First-principles data

GaNbO4 (gallium niobate) in P-1 was studied in LC-ωPBE, where its theoretical electronic band gap equals 10.6 eV. Within HSE06, Cd4GaN2Zn in P-6m2 (in the Co4ZnGaN2 lattice) is found to have a theoretical electronic band gap of 0.0 eV. Within mBJ, chalcopyrite ZnGeAs2 in I-42d is found to have a theoretical electronic band gap of 1.0 eV. Experimentally, ZnGeAs2 (I-42d) has a band gap of 1.15 eV (chalcopyrite, 300 K). Within HSE06, AgAlNiPd3 in P-6m2 is found to have a theoretical electronic band gap of 0.0 eV. Within DD-RSH-CAM, CsI2KO6 in Pm (+1.5% biaxial strain parallel to (001), zero out-of-plane strain) is found to have a theoretical electronic band gap of 6.0 eV. Within LDA, Al2Cu4InS4ScSe4 in C2 (ε_biax = -1% in the (100) plane) is found to have a theoretical electronic band gap of 1.0 eV. Within HSE06, AgAuK2P2Rb2 in Pm (+1.5% biaxial strain parallel to (010), zero out-of-plane strain) is found to have a theoretical electronic band gap of 1.7 eV. BiCdPSr2 in P4/mmm was studied in r²SCAN, where its theoretical electronic band gap equals 0.0 eV.